First-principles data

Task: estimate the HSE result for Ba2PdS [R-3m] (on the lattice of Ba2PdSe).
Answer: calculated smallest direct gap 1.215 eV, VRH shear modulus G 17.24 GPa, modulus of elasticity (Hill average) 42.71 GPa, second-order elastic constant C11 48.98 GPa, second-order elastic constant C12 14.94 GPa and second-order elastic constant C13 16.64 GPa